| formula | space group | case | theory | result |
|---|---|---|---|---|
| PdAu2Sn4 | R-3m, no. 166 | - | DFT-PBEsol | electronic density of states near the Fermi level (within about 0.2 eV) 0.421 states/eV per atom |
| CdSnPAs | I2_12_12_1, no. 24 | +2% biaxial strain in the (100) plane, other dimensions held | DFT-PBEsol | lowest ω_opt(Γ) (< 0 if imaginary) 51.99 1/cm |